{"formula": "Si", "case": "iron in an interstitial position (Fe_i), charge +1, 3 unpaired electrons", "xc": "HSE06", "remark": "its small supercell probably lowers the symmetry; rough, as its electronic state depends on the k-points", "nearest-neighbor Fe–Si distance [Å]": 2.38, "Fe–Si stretching force constant for the nearest Si atom [eV/Å²]": 4.4, "d(Fe–Si) for the 2nd–3rd nearest Si atoms [Å]": 2.43, "Fe–Si stretching force constant for the 2nd to 3rd nearest Si atoms [eV/Å²]": 3.6, "distance between Fe and its 4th closest Si neighbour [Å]": 2.50, "spring constant along the line from iron to the 4th closest silicon atom [eV/Å²]": 3.6}
{"formula": "3C-SiC", "sg": "F-43m", "case": "interstitial Fe, neutral, 2 unpaired electrons", "xc": "HSE06", "remark": "from a small supercell, whose images affect the defect strongly", "distance from Fe to each of its 4th through 6th closest Si neighbors [Å]": 2.32, "bond-stretching force constant k between Fe and its 4th through 6th closest Si atoms [eV/Å²]": 3.5}
{"formula": "zinc-blende Ge0.5Si0.5", "sg": "No. 216", "case": "iron in an interstitial position (Fe_i), ordered model, neutral, 2 unpaired electrons", "xc": "r2SCAN", "iron–silicon distance for the 4 closest silicon neighbors [Å]": 2.41, "Fe–Si stretching force constant for the 4 nearest Si neighbors [eV/Å²]": 2.6, "iron–germanium distance for the 6 closest germanium neighbors [Å]": 2.81, "Fe–Ge stretching force constant for the 6 nearest Ge neighbors [eV/Å²]": 1.1}